Simulation summary

Calculations on the point defect Bi<sub>Pb</sub> (site 1 of 4) in Pb7 Se5 Te2 [C2/m, monoclinic] (substitution level 1/21) with BEEF-vdW (remark: doubtful: it includes the strain energy of another functional's geometry) yield a substitution energy E<sub>sub</sub> of 1.07 eV.
With PBEsol, we obtain for Al3 Ru1 Ti2 [P6<sub>3</sub>/mmc, hexagonal] a min. optical phonon freq. at Γ (imag. as negative) of 94.74 cm-1.